With ωB97X-D3(BJ), we obtain for the reactant complex of the gas-phase abstraction Cu(Me-amd) + CH3 → Cu(CH3NC(CH2)NCH3) + CH4 (doublet; Me-amd: N,N'-dimethylacetamidinate) a C–H separation for the bond that undergoes scission in the reaction of 1.10 Å, a bond order (Mayer) of the C–H bond broken on going from reactants to products of 0.95, a C-H bond distance (bond that forms during the reaction) of 6.07 Å and a Mayer bond order of the C–H bond formed in the reaction of 0.00.

Calculations on W at an Ni site in a-Ni$_{55}$W$_{45}$ (averaged over sites) with DFT (r2SCAN) (remark: a learned potential made the glass) yield an atoms-in-molecules (AIM) charge on W of 0.28 e, a W Bader volume of 14.6 Å³, an on-site magnetic moment of W of 0 μ_B and a minimum interatomic distance to W of 2.43 Å.

With hybrid DFT (HSE06), we obtain for the N$_{O}$ defect in anatase titanium dioxide (I4$_{1}$/amd) (total spin moment of 2 μB in the +3 charge state and 1 μB in the +2 charge state, with a metastable structure in the +3 charge state) (remark: one charge is never the lowest (negative U); one vibration describes it poorly; the host also self-traps holes; such barriers missed their lab check, and real ones can be far lower) a classical barrier for hole capture at charge state +2 (configuration-coordinate diagram) of 0.02 eV and a Marcus barrier height for hole trapping at the defect with charge +2 of 0.01 eV.

Calculations on a-InGaZnO (In:Ga:Zn = 5:1:3) with one O atom replaced by F (O site, defect-free cell: d(O–Ga) = 1.92 Å, d(O–Zn) = 2.14 Å, d(O–In) = 2.26, 2.28 Å) with DFT (r2SCAN) (remark: a learned potential made the glass; not checked against measurements; one site in one model; one of its charges may have a lower form; in a larger cell the conduction band may take its electrons) yield an E$_{CBM}$ - E(+1/−1) of -1.07 eV.

Calculations on a regular O atom near the interface of SiO2 on Si0.75Ge0.25(001) strained to Si (0.3 Å into the Si0.75Ge0.25 from interface 1, total charge +1, reaction: H in a bond of the channel → H on the interface's O) with DFT (r2SCAN) (remark: one path at one site in one model; not checked against measurements) yield an E$_{a}$ (forward) of 1.74 eV, a reverse barrier of 1.45 eV and a reaction energy, ΔE of 0.29 eV.

Calculations on Sn at the coincidence interface of Ir(111) with β-Si3N4(0001) (one solute atom per 1.60 nm², matched at 25:3 surface cells, rotated by 30°, Si3N4 strained by 3.2% and 3.2%) with DFT (r2SCAN) (remark: not checked against measurements; an idealized interface, with no sites tried inside the Si3N4; the fracture surfaces are metastable; includes a transfer of charge that parted faces wouldn't have) yield an E$_{seg}$,FS (solute, bulk Ir substitutional site to Si$_{3}$N$_{4}$ fracture surface, negative if bound) of -0.93 eV.

With RPBE on rescaled r2SCAN geometries, we obtain for a free-standing 0.7 nm thick (100) film of Ru2Si (Pnma) (16 atomic layers, both faces Ru-terminated and cut 0.18 Å above the next Si layer) (remark: functionals differ widely on its moments) a density of states at the Fermi level of 1.08 states/(eV atom).

Calculations on Na/Ta co-doped SrTiO$_{3}$ perovskite (1 Na replacing Sr and 1 Ta replacing Ti per 8 f.u.) (one special quasirandom structure, stress-free, monoclinic Cm) with HSE06 on r2SCAN+rVV10 geometries (remark: not checked against measurements) yield a computed band gap E$_{g}$ of 3.5 eV.

Calculations on an O atom (bonded to 2 In and 1 Ga; 3.72 Å from the defect) at an O vacancy holding one H (charge -1; as H on metal; the missing O was bonded to 2 In and 2 Ga; nearest metals In at 1.9 Å, Ga at 1.9 Å, Ga at 2.1 Å, In at 2.6 Å and Ga at 3.5 Å) in amorphous In-Ga oxide (In:Ga = 2:1) with DFT (r2SCAN) (remark: such values missed their lab check; a learned potential made the glass; metals trap two of the electrons, and in HSE06 such forms are almost never as stable as charge +1) yield a ¹⁷O NMR quadrupolar coupling parameter C_Q of 4.77 MHz and a η$_{Q}$ of 0.13.

With a mean-field microkinetic model on rev-vdW-DF2 (worse than guessing on published processes), we obtain for thermal ALD of Ni on Ni(111) using nickelocene followed by H$_{2}$O (doses: 10 Pa for 2 s then 100 Pa for 10 s, with 5 s purges) (remark: this model missed its lab check; may miss an oxide, with no Hubbard U; the model has no sink for the precursor's carbon, so any that stays limits growth; no sign that the precursor is stable; rests on which adsorbates are assumed to crowd each other; the precursor may go on decomposing, so the real window may end far lower; the film may be impure) an upper edge of the ALD window within the scanned range of 50 to 400 °C of 400 °C.

Calculations on dissolved Si in ZrB2 (P6/mmm) (rich limits set by the pure elements or spontaneous vacancies, ignoring other compounds) with optB86b-vdW on r2SCAN geometries (remark: the same calculation in r2SCAN missed its lab check; may not be converged with the cell's size; this route is in doubt) yield an activation energy for Zr-vacancy-mediated diffusion at equilibrium under Zr-rich conditions, referenced to the most stable site of 14.25 eV and a B-rich equilibrium activation enthalpy of diffusion via V_Zr, with its most stable site as the zero of energy of 6.36 eV.

Calculations on the reaction ZrCp2Cl2(g) + 2 SiCl4(g) + 10 H2(g) → ZrSi2(s) + 5 C2H4(g) + 10 HCl(g) with RPBE//rev-vdW-DF2 (remark: this method missed its lab check, putting depositions too far uphill) yield a ΔE$_{elec}$ of reaction of 7.46 eV, a free energy of reaction, ΔG$_{r}$, at 200 °C and a partial pressure of 1 bar for each gas of 5.58 eV, a free energy of reaction, ΔG$_{r}$, at 300 °C and a partial pressure of 1 bar for each gas of 5.06 eV and a free energy of reaction, ΔG$_{r}$, at 400 °C and a partial pressure of 1 bar for each gas of 4.56 eV.